Relaxed structures from a DFT study of RuO4 adsorbed on hydroxylated monoclinic HfO2(001), with 7.6 bridging OH per nm²

They can include metastable forms and reference structures, such as a clean host or a free molecule. Learned potentials proposed many of the starting structures, and made any amorphous part.

A slab (H16Hf32O76Ru), relaxed in r2SCAN+rVV10 with the first 36 atoms held:
125
Lattice="10.179 0 0 0 10.3684 0 0 0 28" pbc="T T F"
H 3.292 1.962 5
H 8.381 1.962 5.001
H 3.289 7.146 5
H 8.379 7.145 5
O 3.831 1.323 5.473
O 8.92 1.323 5.473
O 3.829 6.508 5.472
O 8.919 6.507 5.472
H 0.565 0.193 5.641
H 5.654 0.192 5.641
H 0.564 5.377 5.64
H 5.653 5.374 5.643
O 4.339 3.885 5.775
O 9.429 3.885 5.775
O 4.34 9.069 5.774
O 9.429 9.069 5.774
O 1.188 0.791 6.1
O 6.277 0.791 6.099
O 1.187 5.975 6.099
O 6.276 5.973 6.1
Hf 2.993 4.966 6.691
Hf 8.083 4.966 6.691
Hf 2.994 10.15 6.691
Hf 8.083 10.15 6.691
Hf 5.069 2.405 6.925
Hf 10.159 2.406 6.925
Hf 5.069 7.59 6.924
Hf 10.158 7.59 6.924
O 1.733 3.438 7.218
O 6.823 3.437 7.218
O 1.733 8.621 7.218
O 6.823 8.621 7.218
O 3.591 1.225 8.029
O 8.681 1.225 8.029
O 3.591 6.409 8.028
O 8.681 6.409 8.028
O 4.034 3.887 8.311
O 9.124 3.887 8.309
O 4.037 9.072 8.31
O 9.122 9.072 8.314
O 0.811 1.647 8.838
O 5.906 1.642 8.836
O 0.814 6.83 8.836
O 5.903 6.829 8.834
Hf 2.463 2.771 9.201
Hf 7.555 2.77 9.203
Hf 2.464 7.956 9.2
Hf 7.549 7.958 9.204
Hf 4.706 0.215 9.658
Hf 9.789 0.218 9.658
Hf 4.697 5.401 9.652
Hf 9.789 5.401 9.652
O 1.299 4.262 9.941
O 6.386 4.256 9.942
O 1.303 9.451 9.934
O 6.392 9.446 9.955
O 3.133 1.327 10.598
O 8.213 1.326 10.613
O 3.129 6.511 10.595
O 8.218 6.512 10.592
O 3.619 3.839 10.874
O 8.712 3.833 10.868
O 3.628 9.02 10.871
O 8.712 9.028 10.882
O 0.359 0.894 11.535
O 5.451 0.899 11.545
O 0.353 6.079 11.536
O 5.453 6.084 11.526
Hf 2.049 4.943 11.818
Hf 7.148 4.949 11.806
Hf 2.058 10.13 11.813
Hf 7.153 10.138 11.839
Hf 4.274 2.396 12.27
Hf 9.375 2.392 12.279
Hf 4.292 7.58 12.266
Hf 9.382 7.594 12.268
O 0.857 3.496 12.616
O 5.94 3.513 12.624
O 0.883 8.669 12.593
O 5.973 8.671 12.615
O 2.697 1.275 13.169
O 7.79 1.291 13.218
O 2.72 6.457 13.163
O 7.803 6.471 13.16
O 3.163 3.939 13.437
O 8.262 3.949 13.413
O 3.184 9.126 13.428
O 8.283 9.16 13.464
O 4.972 1.77 14.261
O 10.075 1.759 14.271
O 5.01 6.924 14.264
O 10.091 6.955 14.254
Hf 6.742 2.765 14.517
Hf 1.692 7.934 14.519
Hf 6.771 7.936 14.53
Hf 1.669 2.758 14.553
Hf 8.857 5.396 14.749
Hf 3.734 0.213 14.786
Hf 3.745 5.387 14.789
Hf 8.835 0.239 14.868
O 0.518 4.441 15.291
O 0.495 9.556 15.263
O 5.561 9.569 15.294
O 5.568 4.404 15.355
O 2.4 1.299 15.722
H 1.137 5.066 15.725
H 6.213 5.073 15.679
O 7.496 6.442 15.707
O 2.399 6.472 15.712
H 6.174 10.235 15.689
O 7.306 1.235 15.758
H 1.07 10.127 15.808
O 8.073 3.782 15.863
O 2.926 3.843 15.997
O 2.909 9.027 15.988
O 8.014 8.98 15.991
H 8.556 8.317 16.426
H 3.451 3.194 16.469
H 3.443 8.388 16.465
H 7.901 3.74 16.81
O 9.421 0.822 17.103
O 6.885 10.297 18.087
Ru 8.111 1.066 18.193
O 7.498 2.642 18.236
O 8.797 0.836 19.71

A slab (H16Hf32O76Ru), relaxed in r2SCAN+rVV10 with the first 36 atoms held:
125
Lattice="10.179 0 0 0 10.3684 0 0 0 28" pbc="T T F"
H 3.292 1.962 5
H 8.381 1.962 5.001
H 3.289 7.146 5
H 8.379 7.145 5
O 3.831 1.323 5.473
O 8.92 1.323 5.473
O 3.829 6.508 5.472
O 8.919 6.507 5.472
H 0.565 0.193 5.641
H 5.654 0.192 5.641
H 0.564 5.377 5.64
H 5.653 5.374 5.643
O 4.339 3.885 5.775
O 9.429 3.885 5.775
O 4.34 9.069 5.774
O 9.429 9.069 5.774
O 1.188 0.791 6.1
O 6.277 0.791 6.099
O 1.187 5.975 6.099
O 6.276 5.973 6.1
Hf 2.993 4.966 6.691
Hf 8.083 4.966 6.691
Hf 2.994 10.15 6.691
Hf 8.083 10.15 6.691
Hf 5.069 2.405 6.925
Hf 10.159 2.406 6.925
Hf 5.069 7.59 6.924
Hf 10.158 7.59 6.924
O 1.733 3.438 7.218
O 6.823 3.437 7.218
O 1.733 8.621 7.218
O 6.823 8.621 7.218
O 3.591 1.225 8.029
O 8.681 1.225 8.029
O 3.591 6.409 8.028
O 8.681 6.409 8.028
O 4.034 3.886 8.311
O 9.124 3.887 8.309
O 4.037 9.072 8.31
O 9.122 9.072 8.314
O 0.811 1.647 8.838
O 5.906 1.642 8.836
O 0.814 6.83 8.836
O 5.903 6.829 8.834
Hf 2.463 2.771 9.201
Hf 7.555 2.77 9.203
Hf 2.464 7.956 9.2
Hf 7.549 7.958 9.204
Hf 4.706 0.215 9.658
Hf 9.789 0.217 9.658
Hf 4.697 5.401 9.652
Hf 9.789 5.401 9.652
O 1.299 4.262 9.941
O 6.386 4.256 9.942
O 1.303 9.451 9.934
O 6.392 9.446 9.955
O 3.133 1.327 10.598
O 8.213 1.326 10.613
O 3.129 6.511 10.595
O 8.218 6.512 10.592
O 3.619 3.839 10.874
O 8.712 3.833 10.867
O 3.628 9.02 10.871
O 8.712 9.028 10.882
O 0.358 0.894 11.535
O 5.451 0.899 11.545
O 0.353 6.079 11.536
O 5.453 6.084 11.526
Hf 2.049 4.943 11.818
Hf 7.148 4.949 11.806
Hf 2.058 10.13 11.813
Hf 7.153 10.138 11.839
Hf 4.273 2.395 12.27
Hf 9.375 2.392 12.279
Hf 4.292 7.58 12.266
Hf 9.381 7.594 12.268
O 0.857 3.495 12.615
O 5.94 3.513 12.624
O 0.883 8.669 12.593
O 5.972 8.671 12.615
O 2.697 1.274 13.169
O 7.79 1.291 13.217
O 2.72 6.457 13.163
O 7.803 6.471 13.16
O 3.163 3.939 13.437
O 8.262 3.948 13.413
O 3.183 9.125 13.428
O 8.283 9.159 13.464
O 4.972 1.769 14.26
O 10.075 1.758 14.27
O 5.009 6.924 14.265
O 10.09 6.955 14.254
Hf 6.741 2.764 14.517
Hf 1.691 7.934 14.519
Hf 6.771 7.936 14.531
Hf 1.668 2.758 14.553
Hf 8.856 5.395 14.749
Hf 3.734 0.213 14.786
Hf 3.744 5.386 14.789
Hf 8.835 0.24 14.868
O 0.518 4.44 15.291
O 0.494 9.555 15.264
O 5.562 9.57 15.296
O 5.567 4.403 15.355
O 2.4 1.299 15.721
H 1.136 5.065 15.726
H 6.213 5.072 15.677
O 7.497 6.443 15.707
O 2.397 6.471 15.712
H 6.174 10.24 15.687
O 7.304 1.233 15.757
H 1.07 10.127 15.807
O 8.073 3.78 15.863
O 2.925 3.843 15.998
O 2.909 9.027 15.988
O 8.015 8.981 15.992
H 8.563 8.316 16.418
H 3.452 3.193 16.467
H 3.441 8.389 16.468
H 7.901 3.738 16.809
O 9.425 0.827 17.098
O 6.896 10.291 18.086
Ru 8.116 1.065 18.192
O 7.496 2.639 18.238
O 8.806 0.836 19.707

A slab (H16Hf32O76Ru), relaxed in r2SCAN+rVV10 with the first 36 atoms held:
125
Lattice="10.179 0 0 0 10.3684 0 0 0 28" pbc="T T F"
H 3.292 1.962 5
H 8.381 1.962 5.001
H 3.289 7.146 5
H 8.379 7.145 5
O 3.831 1.323 5.473
O 8.92 1.323 5.473
O 3.829 6.508 5.472
O 8.919 6.507 5.472
H 0.565 0.193 5.641
H 5.654 0.192 5.641
H 0.564 5.377 5.64
H 5.653 5.374 5.643
O 4.339 3.885 5.775
O 9.429 3.885 5.775
O 4.34 9.069 5.774
O 9.429 9.069 5.774
O 1.188 0.791 6.1
O 6.277 0.791 6.099
O 1.187 5.975 6.099
O 6.276 5.973 6.1
Hf 2.993 4.966 6.691
Hf 8.083 4.966 6.691
Hf 2.994 10.15 6.691
Hf 8.083 10.15 6.691
Hf 5.069 2.405 6.925
Hf 10.159 2.406 6.925
Hf 5.069 7.59 6.924
Hf 10.158 7.59 6.924
O 1.733 3.438 7.218
O 6.823 3.437 7.218
O 1.733 8.621 7.218
O 6.823 8.621 7.218
O 3.591 1.225 8.029
O 8.681 1.225 8.029
O 3.591 6.409 8.028
O 8.681 6.409 8.028
O 4.034 3.887 8.311
O 9.124 3.887 8.309
O 4.037 9.072 8.31
O 9.122 9.072 8.314
O 0.811 1.647 8.838
O 5.906 1.642 8.837
O 0.814 6.83 8.836
O 5.903 6.829 8.834
Hf 2.463 2.771 9.201
Hf 7.555 2.77 9.203
Hf 2.464 7.956 9.2
Hf 7.549 7.958 9.204
Hf 4.705 0.215 9.658
Hf 9.789 0.218 9.658
Hf 4.697 5.401 9.653
Hf 9.789 5.401 9.652
O 1.299 4.262 9.941
O 6.386 4.256 9.942
O 1.303 9.451 9.934
O 6.392 9.446 9.955
O 3.133 1.327 10.598
O 8.213 1.326 10.613
O 3.129 6.511 10.595
O 8.218 6.512 10.593
O 3.619 3.839 10.874
O 8.712 3.833 10.867
O 3.628 9.02 10.871
O 8.712 9.028 10.883
O 0.358 0.894 11.535
O 5.451 0.899 11.545
O 0.352 6.079 11.536
O 5.452 6.084 11.526
Hf 2.049 4.943 11.818
Hf 7.148 4.949 11.806
Hf 2.058 10.13 11.813
Hf 7.152 10.138 11.839
Hf 4.273 2.395 12.27
Hf 9.374 2.392 12.279
Hf 4.292 7.58 12.266
Hf 9.381 7.594 12.269
O 0.857 3.496 12.615
O 5.94 3.513 12.624
O 0.883 8.669 12.593
O 5.972 8.671 12.616
O 2.696 1.274 13.169
O 7.79 1.291 13.217
O 2.72 6.457 13.164
O 7.803 6.471 13.16
O 3.162 3.939 13.438
O 8.262 3.949 13.413
O 3.183 9.126 13.428
O 8.283 9.159 13.464
O 4.972 1.77 14.26
O 10.075 1.759 14.27
O 5.009 6.925 14.266
O 10.091 6.955 14.254
Hf 6.741 2.764 14.516
Hf 1.691 7.934 14.519
Hf 6.771 7.937 14.532
Hf 1.668 2.758 14.553
Hf 8.856 5.395 14.749
Hf 3.734 0.213 14.786
Hf 3.744 5.387 14.789
Hf 8.834 0.24 14.868
O 0.517 4.44 15.291
O 0.494 9.555 15.264
O 5.562 9.572 15.296
O 5.566 4.403 15.355
O 2.4 1.299 15.721
H 1.135 5.065 15.727
H 6.212 5.071 15.678
O 7.497 6.444 15.708
O 2.397 6.471 15.712
H 6.175 10.242 15.687
O 7.304 1.234 15.756
H 1.07 10.128 15.806
O 8.072 3.781 15.863
O 2.925 3.844 15.998
O 2.908 9.028 15.988
O 8.015 8.982 15.993
H 8.563 8.316 16.417
H 3.452 3.193 16.467
H 3.441 8.389 16.467
H 7.901 3.738 16.81
O 9.431 0.83 17.098
O 6.91 10.294 18.098
Ru 8.131 1.068 18.201
O 7.512 2.642 18.245
O 8.827 0.84 19.712

A slab (H16Hf32O76Ru), relaxed in r2SCAN+rVV10 with the first 36 atoms held:
125
Lattice="10.179 0 0 0 10.3684 0 0 0 28" pbc="T T F"
H 3.292 1.962 5
H 8.381 1.962 5.001
H 3.289 7.146 5
H 8.379 7.145 5
O 3.831 1.323 5.473
O 8.92 1.323 5.473
O 3.829 6.508 5.472
O 8.919 6.507 5.472
H 0.565 0.193 5.641
H 5.654 0.192 5.641
H 0.564 5.377 5.64
H 5.653 5.374 5.643
O 4.339 3.885 5.775
O 9.429 3.885 5.775
O 4.34 9.069 5.774
O 9.429 9.069 5.774
O 1.188 0.791 6.1
O 6.277 0.791 6.099
O 1.187 5.975 6.099
O 6.276 5.973 6.1
Hf 2.993 4.966 6.691
Hf 8.083 4.966 6.691
Hf 2.994 10.15 6.691
Hf 8.083 10.15 6.691
Hf 5.069 2.405 6.925
Hf 10.159 2.406 6.925
Hf 5.069 7.59 6.924
Hf 10.158 7.59 6.924
O 1.733 3.438 7.218
O 6.823 3.437 7.218
O 1.733 8.621 7.218
O 6.823 8.621 7.218
O 3.591 1.225 8.029
O 8.681 1.225 8.029
O 3.591 6.409 8.028
O 8.681 6.409 8.028
O 4.032 3.887 8.315
O 9.126 3.888 8.312
O 4.034 9.071 8.31
O 9.124 9.071 8.31
O 0.815 1.644 8.834
O 5.904 1.644 8.834
O 0.815 6.827 8.836
O 5.903 6.828 8.834
Hf 2.46 2.774 9.206
Hf 7.553 2.771 9.201
Hf 2.463 7.957 9.202
Hf 7.553 7.954 9.2
Hf 4.697 0.218 9.654
Hf 9.788 0.217 9.653
Hf 4.7 5.402 9.654
Hf 9.794 5.4 9.659
O 6.391 4.263 9.939
O 1.295 9.442 9.946
O 6.385 9.442 9.942
O 1.301 4.26 9.955
O 3.127 1.329 10.599
O 8.22 1.327 10.594
O 3.129 6.512 10.601
O 8.221 6.51 10.6
O 3.624 3.842 10.888
O 8.716 3.837 10.875
O 3.619 9.024 10.871
O 8.709 9.022 10.871
O 0.364 0.905 11.529
O 5.447 0.901 11.529
O 0.363 6.085 11.542
O 5.453 6.085 11.529
Hf 7.142 4.942 11.815
Hf 2.066 4.953 11.838
Hf 2.056 10.134 11.818
Hf 7.142 10.135 11.811
Hf 4.285 2.399 12.276
Hf 9.391 2.403 12.27
Hf 4.282 7.578 12.268
Hf 9.367 7.579 12.268
O 0.879 3.503 12.63
O 5.97 3.476 12.598
O 0.844 8.698 12.623
O 5.943 8.698 12.623
O 2.709 1.285 13.176
O 7.818 1.278 13.162
O 2.71 6.474 13.183
O 7.785 6.463 13.177
O 8.271 3.951 13.432
O 3.163 9.134 13.428
O 8.252 9.132 13.428
O 3.191 3.964 13.473
O 4.995 6.942 14.236
O 5.013 1.728 14.259
O 10.099 1.758 14.272
O 10.052 6.953 14.27
Hf 6.78 2.728 14.52
Hf 1.653 7.947 14.532
Hf 6.762 7.94 14.525
Hf 1.687 2.769 14.554
Hf 3.747 0.202 14.788
Hf 8.849 0.206 14.781
Hf 8.827 5.389 14.793
Hf 3.745 5.428 14.856
O 0.476 4.41 15.323
O 5.587 4.356 15.259
O 0.49 9.593 15.348
O 5.569 9.561 15.35
O 2.408 1.286 15.722
O 7.493 1.265 15.712
H 6.21 4.989 15.669
H 1.1 5.07 15.711
O 2.271 6.441 15.696
O 7.434 6.441 15.733
H 1.115 10.207 15.785
H 6.197 10.171 15.789
O 2.924 3.846 16.029
O 8.018 3.819 15.974
O 2.93 8.994 15.977
O 8.024 9.001 15.962
H 3.477 8.345 16.43
H 3.458 3.182 16.473
H 8.523 3.191 16.496
H 8.519 8.389 16.51
O 4.709 6.403 16.927
O 6.692 4.959 18.261
Ru 5.775 6.361 18.266
O 6.74 7.734 18.318
O 4.826 6.351 19.654
